First-principles data

Compound  System  Method  Remark  Result
amorphous In-Ga-Zn oxide (In:Ga:Zn = 10:1:1)  O atom (bonded to 4 In at 2.08 to 2.29 Å), defect-free, quenched sample 1  r²SCAN  such values missed their lab check; a learned potential made the glass  ¹⁷O NMR quadrupolar coupling parameter C_Q -2.13 MHz; asymmetry η_Q of the quadrupole coupling tensor 0.58
amorphous InGaZnO4  O atom (bonded to 1 In, 1 Ga and 1 Zn; to 1 In, 1 Ga and 2 Zn without the defect; 2.72 Å from the defect) at interstitial H (charge +1; as a hydroxyl; nearest metals Zn at 2.5 Å, In at 2.6 Å, Ga at 3.0 Å, In at 3.0 Å and In at 3.2 Å)  HSE06 on r²SCAN geometries  such values missed their lab check; a learned potential made the glass; includes a lasting rearrangement of the glass  ¹⁷O NMR quadrupolar coupling parameter C_Q 6.07 MHz
amorphous indium gallium zinc oxide with an atomic ratio of In:Ga:Zn = 3:1:2  O atom (bonded to 3 In at 2.03 to 2.12 Å), non-defective cell, melt-quench realization 3  LAK on r²SCAN geometries  such values missed their lab check; a learned potential made the glass  ¹⁷O NMR quadrupolar coupling parameter C_Q 5.78 MHz
amorphous indium gallium zinc oxide with an atomic ratio of In:Ga:Zn = 1:1:4  O atom (bonded to 1 In and 3 Zn; 3.45 Å from the defect) at interstitial H (charge -1; as a hydroxyl; nearest metals Zn at 2.5 Å, Zn at 2.5 Å, Zn at 2.5 Å, Zn at 2.6 Å and Zn at 3.1 Å)  LAK on r²SCAN geometries  such values missed their lab check; a learned potential made the glass; metals trap two of the electrons, and in HSE06 such forms are almost never as stable as charge +1  ¹⁷O NMR quadrupolar coupling parameter C_Q 2.45 MHz
amorphous indium zinc oxide with an atomic In:Zn ratio of 1:1  O atom (bonded to 1 In and 2 Zn; 1.58 Å from the defect) at interstitial H (charge -1; as a hydroxyl; nearest metals Zn at 2.4 Å, Zn at 2.4 Å, Zn at 2.5 Å, In at 2.7 Å and In at 3.0 Å)  LAK on r²SCAN geometries  such values missed their lab check; a learned potential made the glass; it may ionize in a larger cell; metals trap two of the electrons, and in HSE06 such forms are almost never as stable as charge +1  ¹⁷O NMR quadrupolar coupling parameter C_Q 3.37 MHz
amorphous In-Ga oxide (In:Ga = 2:1)  O atom (bonded to 3 In at 2.07 to 2.10 Å), defect-free, quenched sample 2  r²SCAN  such values missed their lab check; a learned potential made the glass  ¹⁷O NMR quadrupolar coupling parameter C_Q 3.20 MHz; asymmetry η_Q of the quadrupole coupling tensor 0.52
amorphous indium gallium zinc oxide with an atomic ratio of In:Ga:Zn = 4:1:1  O atom (bonded to 2 In, 1 Ga and 1 Zn; 3.50 Å from the defect) at interstitial H (charge -1; as a hydroxyl; nearest metals In at 2.3 Å, Zn at 2.4 Å, In at 2.6 Å, In at 2.7 Å and In at 3.4 Å)  r²SCAN  such values missed their lab check; a learned potential made the glass; it may ionize in a larger cell; metals trap two of the electrons, and in HSE06 such forms are almost never as stable as charge +1; includes a lasting rearrangement of the glass  ¹⁷O NMR quadrupolar coupling parameter C_Q -2.75 MHz; asymmetry η_Q of the quadrupole coupling tensor 0.29
amorphous indium gallium zinc oxide with an atomic ratio of In:Ga:Zn = 2:3:1  O atom (bonded to 1 In and 2 Ga; 2.57 Å from the defect) at interstitial H (charge -1; as a hydroxyl; nearest metals Ga at 2.5 Å, Ga at 2.7 Å, In at 2.8 Å, In at 3.0 Å and Ga at 3.2 Å)  r²SCAN  such values missed their lab check; a learned potential made the glass; it may ionize in a larger cell; metals trap two of the electrons, and in HSE06 such forms are almost never as stable as charge +1; the sign means little, as η is near 1  ¹⁷O NMR quadrupolar coupling parameter C_Q 5.18 MHz; asymmetry η_Q of the quadrupole coupling tensor 0.94